Computed values

With DD-PBE0 on HSE06 geometries, we obtain for Al on Hf's site next to Sc on Hf's site in monoclinic HfO2 in P21/c (charge -1, spin 1/2, about C1 symmetry) (remark: this charge is never the stable one) a total spin population on the Al atoms of -0.01 electrons, a total spin population on the Hf atoms of -0.02 electrons, a total spin population on the O atoms of 1.02 electrons and a total spin population on the Sc atoms of 0.01 electrons.
With LAK on r2SCAN geometries, we obtain for an O atom (bonded to 2 Ga and 1 Zn; 3.97 Å from the defect) at an O vacancy with one H 2.9 Å away (charge -1; as H on metal; the missing O was bonded to 3 Ga; the metals nearest to the vacant site are Ga at 1.6 Å, Ga at 1.6 Å, Ga at 2.1 Å, Ga at 3.4 Å and Ga at 3.4 Å) in amorphous Ga-Zn mixed oxide with a molar Ga-to-Zn ratio of 5:1 (remark: such values missed their lab check; a learned potential made the glass; metals trap two of the electrons) a C_Q (e²qQ/h) of ¹⁷O of 3.63 MHz.
With r2SCAN with a full core hole, we obtain for an O atom (neighbours Ga at 1.91 Å (which has 4 O), In at 2.11 Å (5 O), In at 2.26 Å (6 O), In at 2.30 Å (6 O)) in amorphous In-Ga-Zn oxide (In:Ga:Zn = 10:1:1) (defect-free, quenched sample 6, 1 eV broadening, energy scale calibrated to ZnO's measured peak) (remark: not checked against measurements; a learned potential made the glass) an absolute height of the 1st of 2 peaks in the oxygen K-edge absorption spectrum of 1.35 Mb and an O K-edge absorption cross section at the 2nd of 2 peaks of 0.79 Mb.
Calculations on La on Zr's site in ZrSiO4 in I41/amd (charge 0, spin 1/2, about C1 symmetry, nucleus: Zr with 8 O at 2.05 to 2.31 Å, 2.11 Å from the atom with the most spin) with DD-PBE0 on HSE06 geometries (remark: the defect's images may have set the spin's place; the isotropic part is numerically unsure by about 3 MHz; the isotropic part lacks core polarization) yield an isotropic component of the ⁹¹Zr hyperfine tensor of 10.8 MHz.
With r²SCAN, we obtain for a free-standing 1.28 nm thick (100) film of NiSi in Pnma (20 atomic layers, both faces Si-terminated and cut 0.87 Å above the next Ni layer, with 5.4 O atoms/nm² adsorbed in an ordered layer on the top face, 300 K, current along [010]) (remark: not checked against measurements) a width-normalized ballistic conductance of 7.97 G₀/nm, a conductance per unit cross-section in the ballistic limit of 0.483 ×10¹⁵ S/m², a per-area ballistic conductance ratio (G/A)/(G/A)_bulk of 0.852, a σ/σ<sub>bulk</sub> (same constant τ) of 0.604 and a ballistic conductance ratio G/G<sub>clean</sub> (same crystallographic direction) of 0.935.
Calculations on W(CO)6 adsorbed on GaN(0001), with OH on three in four of the top Ga atoms and H2O on the rest (coverage 0.95 per nm², intact) with ωB97M-V//r2SCAN+rVV10 (remark: not checked against measurements; the slab has an unscreened polarization field; the surface is metastable, as it has a lower form) yield a ΔE<sub>ads</sub> (negative means binding) of -0.44 eV.
With r²SCAN, we obtain for an In atom (bonded to 5 O; 3.51 Å from the defect) at interstitial H (charge -1; as a hydroxyl; nearest metals Zn at 2.5 Å, Zn at 2.6 Å, Ga at 2.7 Å, In at 2.7 Å and In at 2.8 Å) in amorphous In-Ga-Zn oxide (In:Ga:Zn = 5:1:6) (remark: not checked against measurements; a learned potential made the glass; it may ionize in a larger cell; metals trap two of the electrons, and in HSE06 such forms are almost never as stable as charge +1; includes a lasting rearrangement of the glass; without the cell's charged background, about 0.2 eV higher per unit of positive charge; with the core hole its sign may differ) an initial-state In 1s binding energy relative to the average for indium in the defect-free film of 0.12 eV and a defect-induced initial-state shift in the In 1s binding energy of the same atom of 0.15 eV.
With r2SCAN on r2SCAN+rVV10 geometries, we obtain for the reaction Hf-O + NH3 → Hf-NH2 + H-O of one molecule with one Hf-O bond in HfAl<sub>2</sub>O<sub>5</sub> in non-crystalline form (bond with min. E<sub>TS</sub> among those tested) (remark: barely checked against measurements; a learned potential made the glass; probably about 0.2 eV too low, to judge by coupled cluster on molecules; the search is unsure in glasses with a metal; the molecule may have easier ways to react; the attacked bond doesn't fully break; a higher saddle may lie on the way) an activation energy relative to the molecule's lowest-energy state next to the bond of 0.47 eV.
With TASK on r2SCAN geometries, we obtain for MgZnO<sub>2</sub> (Pmc21) with 6.25% of the O sites occupied by Cl (2.6×10²¹ cm⁻³) (ordered alloy, periodic array of neutral dopants, site beside 2 Mg and 2 Zn, at the undoped r2SCAN lattice, site symmetry m, no spin-orbit coupling) (remark: the same calculation in HSE06 missed its lab check; another form is close in energy, and other methods may prefer it) a computed E<sub>g</sub>(charged) − E<sub>g</sub>(neutral) for the undoped host with as many extra electrons in jellium of -0.184 eV, an increase in the optical gap ΔE<sub>g</sub>,opt (undoped host, equal electron density in jellium) of 1.350 eV, an electron effective mass from the plasma frequency (undoped host in jellium, same n) of 0.593 m₀ and an unscreened plasma frequency of the undoped host with the same number of electrons in a jellium background of 2.48 eV.
Calculations on a Fe dopant on an Y site (Fe<sub>Y</sub>) in cubic yttrium sesquioxide in Ia-3 (Wyckoff 8a site, 6-fold coordinated by O, mean neighbour distance 2.28 Å) with r2SCAN with HSE06 band edges (remark: this method missed its lab check on levels) yield a ZPL position for hole capture by a center of charge -1 of 3.64 eV, a relaxation energy for hole capture in charge state -1 of 1.19 eV, a mean energy of the phonons coupled to hole capture by a centre of charge -1 of 51 meV, a lower bound to the Huang-Rhys S factor for hole capture at a centre in charge state -1 of 23.3, a classical activation energy for non-radiative capture of a hole by the defect with charge -1 of 1.25 eV and a PL FWHM (300 K, hole capture, initial charge -1) of 0.67 eV.
Calculations on the reaction N(surface) + 3/2 F2(g) → 3 F(surface) + 1/2 N2(g) on F-modified AlN(0001) surface (3 F per 4 top Al) after exchanging 3.0 N per nm² for 3 F each (A = 1.00 nm² per surface cell) with HSE06//r2SCAN+rVV10 (remark: not checked against measurements; a rebuilt layer, which a real surface needn't reach; the polar slab has an unscreened field) yield an integral reaction energy at this coverage, averaged from zero coverage of -11.77 eV.
Calculations on Ga on Si's site next to interstitial Mn in diamond cubic Si in Fd-3m (charge 0, spin 2, about Cs symmetry, nucleus: Si with 4 Si at 2.33 to 2.36 Å, 4.82 Å from the atom with the most spin, mean of 2 alike) with r2SCAN on HSE06 geometries yield a net spin within the atom's Voronoi cell of 0.021 electrons.